DFT results

compound, space group, system, functional, result
TaIr3Al2, P4/mmm, -, DFT (r2SCAN), lattice parameter a 2.917 Å; unit-cell edge length c 10.01 Å
tetragonal germanium(IV) sulfide, "I-42d, No. 122", "Mn_Ge center, sublattice concentration 1/10", DFT (r2SCAN), lattice parameter a 5.658 Å; unit-cell edge length c 8.977 Å; average nearest-neighbor distance at the 4-coordinate dopant site 2.212 Å; relative variation of the volume per atom -0.824 %
orthorhombic Ta₂Ru₃Pd₃, "Pmmm, No. 47", "Zn_Pd center (next to 2 Pd, 6 Ru and 4 Ta), sublattice concentration 1/12", DFT (r2SCAN), lattice parameter a 3.912 Å; cell length b 4.013 Å; unit-cell edge length c 7.513 Å; average nearest-neighbor distance at the 12-coordinate dopant site 2.749 Å; relative variation of the volume per atom -0.156 %
MgBi2O6, P42/mnm, "Co substituting for Mg, 1 in 4", DFT (r2SCAN), lattice parameter a 4.835 Å; unit-cell edge length c 9.794 Å; average nearest-neighbor distance at the 6-coordinate dopant site 2.039 Å; relative variation of the volume per atom -0.002 %
tetragonal Ni₉CuSi₂, "P4/mmm, No. 123", -, DFT (PBEsol), lattice parameter a 3.473 Å; unit-cell edge length c 10.39 Å
tetragonal MgMnSn, "P4/nmm, No. 129", "Ca_Mg center, sublattice concentration 1/8", DFT (r2SCAN), lattice parameter a 4.343 Å; unit-cell edge length c 6.942 Å; average nearest-neighbor distance at the 9-coordinate dopant site 3.199 Å; relative variation of the volume per atom 2.901 %
In5GaAs6, P3m1, "P substituting for As (site 6 of 6), 1 in 18", DFT (r2SCAN), lattice parameter a 4.249 Å; unit-cell edge length c 21.02 Å; average nearest-neighbor distance at the 4-coordinate dopant site 2.563 Å; relative variation of the volume per atom -0.662 %
rhombohedral Sc₄IrCoNi₂, "R-3m, No. 166", -, DFT (r2SCAN), lattice parameter a 4.462 Å; unit-cell edge length c 21.85 Å
monoclinic Ti₃TaAl₄, "C2/m, No. 12", -, DFT (r2SCAN), lattice parameter a 9.912 Å; cell length b 5.623 Å; unit-cell edge length c 4.958 Å
hexagonal MoVS₂Se₂, "P-6m2, No. 187", -, rVV10, lattice parameter a 3.290 Å; unit-cell edge length c 12.50 Å
hexagonal BaLaZn₄, "P6/mmm, No. 191", -, DFT (r2SCAN), lattice parameter a 4.720 Å; unit-cell edge length c 7.907 Å
LiBa2AgP2, P-6m2, -, DFT (r2SCAN), lattice parameter a 4.507 Å; unit-cell edge length c 8.839 Å